Simulation summary

Crystal, Symmetry, System, Theory, Remark, Result
(010) MoW2GeSi5 surface, Cm, 9.1 Å thick, r²SCAN+SOC, -, density of states within about 0.2 eV of the Fermi level 0.459 states/eV per atom
(11-20) WC-type niobium mononitride surface, P-6m2, 10.3 Å thick, optB88-vdW, -, density of states within about 0.2 eV of the Fermi level 0.472 states/eV per atom
PtSn4-type Sn4Ir, -, -, DFT-PBEsol, doubtful, density of states within about 0.2 eV of the Fermi level 0.444 states/eV per atom
germanium, P63/mmc, -, revPBE, -, density of states within about 0.2 eV of the Fermi level 0.439 states/eV per atom; mean Fermi velocity 12.54 10⁵ m/s
rocksalt vanadium monocarbide, -, -, DFT (r2SCAN), -, density of states within about 0.2 eV of the Fermi level 0.524 states/eV per atom; mean Fermi velocity 4.990 10⁵ m/s
(001) FeB-type titanium monosilicide surface, Pnma, 5.0 Å thick, DFT (r2SCAN), -, density of states within about 0.2 eV of the Fermi level 1.088 states/eV per atom
(110) Heusler Fe2MnSi surface, -, 7.8 Å thick, DFT-PBEsol, doubtful, density of states within about 0.2 eV of the Fermi level 0.984 states/eV per atom; spin polarisation near the Fermi level 47.80 %; largest spin moment on one atom 2.696 μB
(0001) 4H-elemental silver surface, P63/mmc, 7.0 Å thick, DFT-PBEsol, doubtful, density of states within about 0.2 eV of the Fermi level 0.308 states/eV per atom
(11-20) WC-type molybdenum phosphide surface, -, 11.3 Å thick, DFT-PBE, -, density of states within about 0.2 eV of the Fermi level 0.740 states/eV per atom
InTaPI, P3m1, "sheet, 2-layer", DFT (LDA), -, density of states within about 0.2 eV of the Fermi level 0.565 states/eV per atom
nickel monoaluminide, -, "(11-20) film, around 8 Å thick, {110} surface in the parent cubic setting", DFT-PBEsol, -, density of states within about 0.2 eV of the Fermi level 0.577 states/eV per atom
(001) aluminum surface, Fm-3m, 22.2 Å thick, DFT (LDA), "doubtful: the k-mesh, or the interpolation on it, may be too coarse", density of states within about 0.2 eV of the Fermi level 0.435 states/eV per atom
(010) NbW surface, Cmmm, 18.2 Å thick, WC, -, density of states within about 0.2 eV of the Fermi level 0.763 states/eV per atom
(110) CaF2-type nickel disilicide surface, -, 9.5 Å thick, vdW-DF2, -, density of states within about 0.2 eV of the Fermi level 0.312 states/eV per atom
TiCu, -, "(100) film, about 8 Å thick", DFT (LDA), -, density of states within about 0.2 eV of the Fermi level 1.026 states/eV per atom
SnCu3, P63/mmc, -, DFT-PBEsol, doubtful, density of states within about 0.2 eV of the Fermi level 0.289 states/eV per atom